Calculated properties

At the PBE level, orthorhombic ordered Ga₀.₅Al₀.₅ (Aem2, No. 39) shows a lattice constant a of 4.593 Å, a lattice constant b of 4.499 Å, a lattice constant c of 7.865 Å, a density of 3.952 g/cm³, a mean distance to the nearest neighbour of 2.547 Å and a shortest distance between two atoms of 2.547 Å.
According to rVV10, monoclinic ordered Mo₀.₅W₀.₅Te₂ (C2/m, No. 12) has a lattice constant a of 29.14 Å, a lattice constant b of 3.599 Å and a lattice constant c of 6.234 Å.
According to LDA, TaNbN2 (P-6m2) has a lattice constant a of 2.917 Å and a lattice constant c of 5.701 Å.
At the r2SCAN+D3(BJ) level, rhombohedral MoSTe (R3m, No. 160) shows a lattice constant a of 3.351 Å, a lattice constant c of 19.65 Å, a density of 6.663 g/cm³, a mean distance to the nearest neighbour of 2.519 Å and a mean spacing of the layers of 6.549 Å.